First-principles data

Task: estimate the r²SCAN molecular dynamics result for a knocked-on nitrogen atom in Si$_3$N$_4$ (β-Si$_3$N$_4$ structure, PKA off the threefold axes with 3 Si neighbors, 182-atom supercell, 0 K, recoil direction [-0.17 0.03 0.14 1], 56° from the direction to a bonded neighbor, impact parameter 1.4 Å with the Si atom 1.0 Å ahead) (remark: not checked against measurements; from the kinematics of one head-on collision with a free atom).
Answer: minimum Xe ion energy to give the threshold recoil (for any lasting damage) 56.5 eV and minimum electron energy to give the threshold recoil (for any lasting damage) 113 keV

Q: What does r²SCAN molecular dynamics give for a knocked-on nitrogen atom in AlN (space group P6$_3$mc) (WZ, PKA coordinated by 4 Al, 192 atoms, 0 K, [0.19 0.81 -1 0.17] recoil, 14° to a PKA→bonded neighbor vector, impact parameter b = 0.4 Å for Al 1.8 Å downrange) (remark: not checked against measurements; from the kinematics of one head-on collision with a free atom)?
A: The minimum Xe ion energy to give the threshold recoil (for any lasting damage) is 169 eV and the minimum electron energy to give the threshold recoil (for any lasting damage) is 293 keV.